Calculated properties

| compound | system | functional | remark | result |
|---|---|---|---|---|
| W(NtBu)2(NMe2)2 adsorbed on bare Ir(111) | coverage 0.63 per nm², intact | r2SCAN+rVV10 | - | surface preparation energy (distortion to the adsorption geometry) 0.63 eV; molecular deformation energy on adsorption 3.69 eV; interaction energy (E_int) of the distorted fragments, adsorbate and surface -8.20 eV; nonlocal dispersion contribution to the adsorption energy -1.77 eV |
| HCl adsorbed on fluorinated MgO(111), with 13.1 bridging F per nm² | 1.09 intact molecules per nm² | r2SCAN+rVV10 | - | surface preparation energy (distortion to the adsorption geometry) 0.01 eV; molecular deformation energy on adsorption 0.00 eV; interaction energy (E_int) of the distorted fragments, adsorbate and surface -0.15 eV; nonlocal dispersion contribution to the adsorption energy -0.08 eV; change in vibrational zero-point energy (ZPE) due to adsorption 0.03 eV; harmonic wavenumber of the highest-frequency adsorbate mode 2917 cm⁻¹ |
| MeSO3H adsorbed on amorphous HfO2 with 6.7 OH per nm² | 0.84 intact molecules per nm² | r2SCAN+rVV10 | one small patch, and a learned potential made the glass; at best metastable, as a reacted form is lower in r2SCAN+rVV10 | surface preparation energy (distortion to the adsorption geometry) 0.24 eV; molecular deformation energy on adsorption 0.31 eV; interaction energy (E_int) of the distorted fragments, adsorbate and surface -1.76 eV; nonlocal dispersion contribution to the adsorption energy -0.39 eV |
| AlMe3 adsorbed on 4H-SiC(000-1), with one H on each top C atom | 1.02 intact molecules per nm² | r2SCAN+rVV10 | - | surface preparation energy (distortion to the adsorption geometry) 0.00 eV; molecular deformation energy on adsorption 0.01 eV; interaction energy (E_int) of the distorted fragments, adsorbate and surface -0.46 eV; nonlocal dispersion contribution to the adsorption energy -0.31 eV |
| adsorbed TiF4 on clean CoSi2(111) with a Si–Co–Si triple layer as the outermost layer | 0.91 intact molecules per nm² | r2SCAN+rVV10 | - | surface preparation energy (distortion to the adsorption geometry) 0.19 eV; molecular deformation energy on adsorption 2.95 eV; interaction energy (E_int) of the distorted fragments, adsorbate and surface -4.19 eV; nonlocal dispersion contribution to the adsorption energy -0.35 eV; change in vibrational zero-point energy (ZPE) due to adsorption 0.01 eV; harmonic wavenumber of the highest-frequency adsorbate mode 768 cm⁻¹ |
| WCl5 on a Si(100)-(2×1) slab whose dimer atoms each carry one Cl | 0.85 intact molecules per nm² | r2SCAN+rVV10 | - | surface preparation energy (distortion to the adsorption geometry) 0.00 eV; molecular deformation energy on adsorption 0.00 eV; interaction energy (E_int) of the distorted fragments, adsorbate and surface -0.40 eV; nonlocal dispersion contribution to the adsorption energy -0.29 eV; change in vibrational zero-point energy (ZPE) due to adsorption 0.01 eV; harmonic wavenumber of the highest-frequency adsorbate mode 419 cm⁻¹ |
| SiMe2Cl2 adsorbed on bare anatase TiO2(101) | coverage 0.86 per nm², intact | r2SCAN+rVV10 | at best metastable, as a reacted form is lower in r2SCAN+rVV10 | surface preparation energy (distortion to the adsorption geometry) 0.06 eV; molecular deformation energy on adsorption 0.03 eV; interaction energy (E_int) of the distorted fragments, adsorbate and surface -0.94 eV; nonlocal dispersion contribution to the adsorption energy -0.40 eV |
| trimethyl(pyrrolidino)silane adsorbed on amorphous SiO2 with 4.1 Si-CH3 per nm² | 0.69 intact molecules per nm² | r2SCAN+rVV10 | one small patch, and a learned potential made the glass | surface preparation energy (distortion to the adsorption geometry) 0.03 eV; molecular deformation energy on adsorption 0.06 eV; interaction energy (E_int) of the distorted fragments, adsorbate and surface -0.75 eV; nonlocal dispersion contribution to the adsorption energy -0.54 eV |
| aniline adsorbed on Ru(0001), with a full layer of H in fcc hollows | 0.99 intact molecules per nm² | r2SCAN+rVV10 | - | surface preparation energy (distortion to the adsorption geometry) 0.01 eV; molecular deformation energy on adsorption 0.01 eV; interaction energy (E_int) of the distorted fragments, adsorbate and surface -0.84 eV; nonlocal dispersion contribution to the adsorption energy -0.53 eV |
| Cr(CO)6 adsorbed on Si0.5Ge0.5(100)-(2×1), with one H on each dimer atom | coverage 0.82 per nm², intact | r2SCAN+rVV10 | one random arrangement of the alloy | surface preparation energy (distortion to the adsorption geometry) 0.00 eV; molecular deformation energy on adsorption 0.00 eV; interaction energy (E_int) of the distorted fragments, adsorbate and surface -0.41 eV; nonlocal dispersion contribution to the adsorption energy -0.34 eV |
| SiMe4 adsorbed on bare AlN(10-10) | 1.08 intact molecules per nm² | r2SCAN+rVV10 | at best metastable, as a reacted form is lower in r2SCAN+rVV10 | surface preparation energy (distortion to the adsorption geometry) 0.08 eV; molecular deformation energy on adsorption 0.17 eV; interaction energy (E_int) of the distorted fragments, adsorbate and surface -1.23 eV; nonlocal dispersion contribution to the adsorption energy -0.39 eV |
| BH3 adsorbed on bare Mo(110) | coverage 0.89 per nm², intact | r2SCAN+rVV10 | - | surface preparation energy (distortion to the adsorption geometry) 0.12 eV; molecular deformation energy on adsorption 1.03 eV; interaction energy (E_int) of the distorted fragments, adsorbate and surface -4.33 eV; nonlocal dispersion contribution to the adsorption energy -0.19 eV; change in vibrational zero-point energy (ZPE) due to adsorption 0.06 eV; harmonic wavenumber of the highest-frequency adsorbate mode 2108 cm⁻¹ |
| Hf(MeCp)2Me(OMe) adsorbed on amorphous Al2O3 with 7.2 OH per nm² | 0.45 intact molecules per nm² | r2SCAN+rVV10 | one small patch, and a learned potential made the glass; the surface is metastable, as it has a lower form; a bond of the surface opens | surface preparation energy (distortion to the adsorption geometry) 1.55 eV; molecular deformation energy on adsorption 1.20 eV; interaction energy (E_int) of the distorted fragments, adsorbate and surface -4.27 eV; nonlocal dispersion contribution to the adsorption energy -0.78 eV |
| SiHMe3 adsorbed on bare Pt(111) | 0.94 intact molecules per nm² | r2SCAN+rVV10 | at best metastable, as a reacted form is lower in r2SCAN+rVV10 | surface preparation energy (distortion to the adsorption geometry) 0.00 eV; molecular deformation energy on adsorption 0.02 eV; interaction energy (E_int) of the distorted fragments, adsorbate and surface -0.66 eV; nonlocal dispersion contribution to the adsorption energy -0.43 eV |
| HBr on clean Ti(0001) | 0.84 intact molecules per nm² | r2SCAN+rVV10 | the slab's magnetism is unchecked; the slab's magnetism is probably much exaggerated; at best metastable, as a reacted form is lower in r2SCAN+rVV10 | surface preparation energy (distortion to the adsorption geometry) 0.05 eV; molecular deformation energy on adsorption 0.01 eV; interaction energy (E_int) of the distorted fragments, adsorbate and surface -0.41 eV; nonlocal dispersion contribution to the adsorption energy -0.15 eV; change in vibrational zero-point energy (ZPE) due to adsorption 0.01 eV; harmonic wavenumber of the highest-frequency adsorbate mode 2368 cm⁻¹ |
| WCl5 on F- and NH-terminated β-Si3N4(0001) (6.0 and 6.0 per nm², respectively) | 0.67 intact molecules per nm² | r2SCAN+rVV10 | - | surface preparation energy (distortion to the adsorption geometry) 0.07 eV; molecular deformation energy on adsorption 0.31 eV; interaction energy (E_int) of the distorted fragments, adsorbate and surface -1.05 eV; nonlocal dispersion contribution to the adsorption energy -0.47 eV; change in vibrational zero-point energy (ZPE) due to adsorption 0.02 eV; harmonic wavenumber of the highest-frequency adsorbate mode 415 cm⁻¹ |